First-principles data

formula; space group; system; theory; remark; result
CH2CCHCCH* → CH2CCH* + CHC* on Al-terminated NiAl(100); -; -; r2SCAN+rVV10//rev-vdW-DF2; not checked against measurements; reaction energy with each species adsorbed separately -0.25 eV
Ni(CH2CHCH2)Cp adsorbed on Ni-terminated δ-Ni2Si(100) (axes b < a < c) precovered with 2.9 N(CH3)2 per nm²; -; 1.05 nm² cell; r2SCAN+rVV10//rev-vdW-DF2; "the same calculation in rev-vdW-DF2 missed its lab check on clean surfaces; it binds differently on the clean surface"; adsorption energy relative to that on the clean surface (positive = destabilized) 1.96 eV
2H-MoS2; #194; N-P pair (N_{S}–P_{S}), 2H polytype, at the measured lattice, charge 0, C3v symmetry, local vibrational mode: the highest of 2, 2-fold degenerate; r²SCAN; the structure may be metastable in r2SCAN; "ω_harm 656 1/cm; harmonic frequency from the reduced set of displacements used to compare functionals 659 1/cm; ν̃_harm (¹⁴N → ¹⁵N at the defect's N) 636 1/cm"
aminated monoclinic HfO2(001), with 3.8 bridging NH2 and 3.8 bridging OH per nm²; -; O atom (bonded to Ru, and to Hf of the surface) of intact adsorbed RuO4, coverage 0.95 per nm²; HSE06 ΔSCF on r2SCAN+rVV10 geometries; "its lab check passed, but had no case like this; the surface is metastable, as it has a lower form; less sure, as electrons probably drifted into a level that the hole pulls down"; "EB(O 1s) (adsorbate-free surface E_vac = 0, calibrated to one experimental line) 537.03 eV; O 1s chemical shift referenced to the substrate's own O 1s line 2.33 eV"
Ta5N6; #193; H bound to the Ta vacancy, energetically most favorable Ta site, H adjacent to 1 N; r²SCAN; "not checked against measurements; the real crystal is probably full of vacancies, unlike this ideal one; a site further from the vacancy may bind it more"; "interstitial H–vacancy binding energy without zero-point correction (positive = attractive) 0.08 eV; Eb of interstitial H to the vacancy (with ZPE, Eb > 0 for attraction) 0.13 eV"
gas-phase conversion of In(NH2)2Cl to In(NH2)3 via protonolysis by NH3 with release of HCl; -; -; collision-limit rate theory on ωB97M-V//ωB97X-D3(BJ); "this method missed its lab check on rates; no saddle was found, and the real rate may be far lower"; "log10 per-collision reaction probability (upper bound, 100 °C, high-pressure limit) -16.2; log10 per-collision reaction probability (upper bound, 200 °C, high-pressure limit) -12.9; log10 per-collision reaction probability (upper bound, 300 °C, high-pressure limit) -10.7; log10 per-collision reaction probability (upper bound, 400 °C, high-pressure limit) -9.1"
a-SiO2 surface at a coverage of 4.1 OH/nm²; -; band of the antisymmetric C-H stretch of CH3 bonded to C (4 modes per cell) at the reacting site before the step O-H* + (O)2Hf(NEtMe)2* → (O)3Hf(NEtMe)* + HNEtMe (earlier: Hf(NEtMe)4 binds at O-H and loses NEtMe as HNEtMe, then the grafted group loses NEtMe as HNEtMe to another O-H), 1.5 nm² per periodic cell; r2SCAN+rVV10; "not checked against measurements; one small patch, and a learned potential made the glass"; out-of-plane IR intensity per cell 8.5 km/mol
V_O defect in the interface region of a-HfO2 on a-InGaZn4O7; -; 0.2 Å into the amorphous HfO2 from interface 1, total charge +2, reaction: H in the O vacancy + H on a nearby anion → the vacancy + H2; HISS + transition-state theory with a kT/h prefactor; "one path at one site in one model; the vacancy has moved by the end; may include a change elsewhere in the stack; not checked against measurements"; "zero-point-corrected log10 of the reverse reaction rate in s⁻¹ at 125 °C -4.3; zero-point-corrected log10 of the reverse reaction rate in s⁻¹ at 400 °C 2.9"
MoP; P-6m2; C trapped at a vacancy of Mo, C next to 3 P and 1 Mo, including the vacancy's formation, C taken from diamond, removed Mo referred to the pure element; RPBE on rescaled r2SCAN geometries; not checked against measurements; solution energy without ZPE correction 4.19 eV
rutile SnO2; P42/mnm; N on O's site, net spin 2 μB at charge +3 and 1 μB at charge +2; HSE06; "it has rearranged away from the named sites; one charge is never the lowest (negative U)"; "generalised configuration coordinate offset ΔQ between the +3 and +2 charge states 3.36 amu^½ Å; largest atom displacement on changing charge state, +3/+2 0.29 Å"
CCHCO(a) → CHC(a) + CO(a) on the platinum (111) surface; -; -; rev-vdW-DF2; this method missed its lab check; forward barrier Ea,fwd, referenced to the adsorbed reactant 0.87 eV
Ge–Si bond cleavage in Ge(SiH3)(OH)2-SiH3 (a cluster model of SiGe) by OH⁻ in aqueous solution; -; 1 M etchant, 6 more waters treated explicitly, associative channel; LC-ωPBE-D3(BJ)/SMD//B3LYP-D4; "this method missed its lab check; the change with temperature is unreliable; ωB97M-V's barriers for Ge and SiGe are far above those from measured etch rates"; log10 of the Eyring rate constant per bond (s⁻¹) at 80 °C and 1 M etchant -1.3
MgO; Fm-3m; Sn on Mg's site, net spin 1 μB at charge +1 and 0 μB at charge 0; r²SCAN; "one charge is never the lowest (negative U); such values missed their lab check"; "E(q = +1, Req of q = 0) − E(q = +1, Req of q = +1) 1.31 eV; SHR in charge state +1, from the geometry of charge state 0 17; accepting-mode phonon energy ħΩ for charge state +1, along the +1/0 configuration coordinate 71 meV; E(q = 0, Req of q = +1) − E(q = 0, Req of q = 0) 1.31 eV; SHR in charge state 0, from the geometry of charge state +1 17; accepting-mode phonon energy ħΩ for charge state 0, along the +1/0 configuration coordinate 73 meV"
IrO2; #136; N interstitial defect (N_{i}), host O forced off its site and replaced there by N, exposed to 1 bar NH3 + 1 bar H2, compound formation suppressed; PBEsol on rescaled r2SCAN geometries; not checked against measurements; "log10 of the equilibrium concentration of dissolved N in atoms per host atom at 100 °C -60.9; log10 of the equilibrium concentration of dissolved N in atoms per host atom at 400 °C -33.3; log10 of the equilibrium concentration of dissolved N in atoms per host atom at 800 °C -20.3"
ZrC; #225; Bi diffusion by exchange with a vacancy, occupying the Zr lattice site, associated with a missing Zr atom; PBEsol on r2SCAN geometries; not checked against measurements; vacancy–solute binding energy, positive for attraction 3.87 eV
reaction Ta(NH2)Cp2* → TaCp2* + NH2* on N-terminated ε-TaN(10-11); -; -; harmonic transition-state theory on optB88-vdW//rev-vdW-DF2; the same calculation in rev-vdW-DF2 missed its lab check on barriers; "log₁₀ of the forward rate constant kf (s⁻¹) at 200 °C 6.0; log₁₀ of the forward rate constant kf (s⁻¹) at 300 °C 7.1; log₁₀ of the forward rate constant kf (s⁻¹) at 400 °C 7.9; log10 of the backward rate constant in site⁻¹ s⁻¹ at 300 °C and unit coverages -1.3"